Vacancy-mediated W diffusion on the Ti sublattice in titanium nitride (path: the lowest for long-range travel) was studied in PBEsol (remark: a rival form or path lies close; not checked against measurements), where its lowest eigenvalue of the saddle-point elastic dipole tensor relative to the orientation-averaged ground state (positive for lattice expansion) equals -0.4 eV, its ΔP2 (ΔP1 ≤ ΔP2 ≤ ΔP3), principal values of the saddle-point elastic dipole minus the orientation-averaged ground-state dipole, positive = expansive equals 8.7 eV and its ΔP_max, largest principal elastic dipole of the transition state after subtracting the orientation-averaged ground-state dipole (positive for dilatation of the crystal) equals 31.5 eV.
The etch step H(g) → H (on its neighbour O), with none of the surface's bonds parted (the first reaction of H• near the Si-O back bond of (*O)2(*S)SiF; S in place of one of the site's O neighbours) on α-cristobalite SiO2(101) with a single-silanol density of 4.9 × 10^14 cm⁻² (1.63 nm^2 surface supercell) was studied in RPBE//r2SCAN+rVV10 (remark: r2SCAN+rVV10 missed its lab check on barriers; another bond may react more easily; semilocal DFT tends to lower or remove radicals' barriers), where its reaction barrier with respect to the adsorbed reactant equals 1.44 eV, its energy of the TS referenced to the separated reactants equals 1.50 eV, its reverse barrier equals 0.66 eV and its Ea,overall (largest rise from any state to a later one) equals 1.50 eV.
oxygen interstitial defect in amorphous In-Ga-Zn oxide of metal composition In:Ga:Zn = 1:2:1 (site geometry at q = 0: peroxide, O(1)–Zn 2.03 Å, O(1)–In 2.17 Å, O(2)–In 2.18, 2.25, 2.52 Å) was studied in r²SCAN (remark: a learned potential made the glass; not checked against measurements, and a related check on crystals missed; a single hole may be bound too weakly; one site in one model), where its effective U parameter (correlation energy) equals -0.18 eV.
Al on C's site in 4H-SiC in P63mc (on the 2b site with 4 Si neighbours at a mean 1.88 Å, in the growth that favours it most, with chemical potentials relative to the elements of 0 eV for Al and -0.59 eV for C) was studied in r2SCAN with HSE06 band edges (remark: a lower state may be missing; an unsure finite-size correction; not checked against measurements), where its E_form at the VBM (q = +5) equals 3.74 eV and its E_form at the VBM (q = +3) equals 4.28 eV.
Within PBEsol on r2SCAN+rVV10 geometries, wurtzite GaN with Sc on an Ga site paired with a vacant N site at the 180° domain wall on (10-10) (IDB* zigzag inversion boundary, net charge +1 on the defect, crystal coordinates (0.333, 0.667, 0) and (0.333, 0.667, -0.5) in the non-polar parent cell, defect density on the wall 1 per 99 Å², wall moving as a whole flat front) (remark: not checked against measurements) is found to have a barrier to domain-wall motion in the defect-free reference, same wall area of 3.305 eV.
Within HSE06 on r2SCAN+rVV10 geometries, the polar AbA BcB configuration of parallel bilayer WSe2 (0.5 GPa out-of-plane compression, bottom-to-top site notation, anions capitalized) (remark: not checked against measurements) is found to have a calculated band-gap energy of 1.88 eV.
Within RPA+rSE@PBEsol//r2SCAN+rVV10, SiMe3(NMe2) adsorbed on β-Si3N4(0001) with 6.0 F and 6.0 NH per nm² (coverage 0.67 per nm², intact) (remark: not checked against measurements) is found to have a binding energy to the surface (negative if bound) of -0.47 eV.
Within scalar-relativistic r2SCAN, a free pair of neutral magnesium and chromium atoms (unrestricted formalism, lowest electronic state obtained) is found to have a net number of unpaired electrons at 0.15 Å of 2, a net number of unpaired electrons at 0.2 Å of 2, a net number of unpaired electrons at 0.25 Å of 2, a net number of unpaired electrons at 0.3 Å of 2, a net number of unpaired electrons at 0.35 Å of 2 and a net number of unpaired electrons at 0.4 Å of 2.
Within binary-encounter-Bethe (BEB) theory on Hartree-Fock orbitals with an ωB97M-V threshold, gaseous GaMeCl2 (name: dichloro(methyl)gallium) (remark: not checked against measurements) is found to have a Maxwell-averaged electron ionisation rate coefficient ⟨σv⟩ at Te = 2 eV of 1.7e-16 m³/s, a Maxwell-averaged electron ionisation rate coefficient ⟨σv⟩ at Te = 3 eV of 1.8e-15 m³/s, a Maxwell-averaged electron ionisation rate coefficient ⟨σv⟩ at Te = 5 eV of 1.4e-14 m³/s and a Maxwell-averaged electron ionisation rate coefficient ⟨σv⟩ at Te = 10 eV of 7.7e-14 m³/s.
Within r2SCAN-D4//ωB97X-D3(BJ), the gas-phase dissociative electron attachment e⁻ + VOF3 → VOF2 + F⁻ (remark: not checked against measurements) is found to have a thermochemical threshold at 0 K of 2.08 eV.
Within PBE0-D3(BJ)//ωB97X-D3(BJ), the gas-phase protolysis Ru(CH3)Cp(CO)2 + HCl → RuCpCl(CO)2 + CH4 (remark: the same calculation in ωB97M-V missed its lab check on transition metals' reaction enthalpies) is found to have a ΔHr(T = 298 K) of -96.4 kJ mol⁻¹.
An isolated [100] wire in vacuum, 1.74 nm in diameter, of cobalt aluminide in Pm-3m, No. 221 (periodic Al30Co30 cell of 60 atoms, current parallel to the wire at 300 K, weighted by atomic-sphere projections) was studied in PBEsol (remark: the k-mesh may miscount a channel), where its ballistic conductance projected onto the under-coordinated atoms, normalised to the total equals 64.0 %.